Simulation summary

Q: What does hybrid DFT (HSE06) give for Sc3RuC4 (Immm) (r2SCAN structure, axes a < b < c) (remark: the lattice has imaginary phonons at 295 K in one or more functionals)?
A: The ρ₀λ product along a (constant mean free path approximation) is 18.3 ×10⁻¹⁶ Ω m², the ρ₀λ product along b (constant mean free path approximation) is 18.3 ×10⁻¹⁶ Ω m², the ρ₀λ product along c (constant mean free path approximation) is 110 ×10⁻¹⁶ Ω m² and the ratio λ/⟨σ⟩ of mean free path to direction-averaged conductivity (constant λ) is 25.3 ×10⁻¹⁶ Ω m².

Task: estimate the hybrid DFT (HSE06) result for K6ZnBi5 (Pmmn) (r2SCAN structure, axes a < c < b) (remark: without dispersion, so weakly bound layers or chains may lie too far apart; its Fermi surface is small, so slight doping could change this greatly).
Answer: ρ₀λ product along a (constant mean free path approximation) 56.4 ×10⁻¹⁶ Ω m², ρ₀λ product along b (constant mean free path approximation) 7190 ×10⁻¹⁶ Ω m², ρ₀λ product along c (constant mean free path approximation) 14700 ×10⁻¹⁶ Ω m² and ratio λ/⟨σ⟩ of mean free path to direction-averaged conductivity (constant λ) 167 ×10⁻¹⁶ Ω m²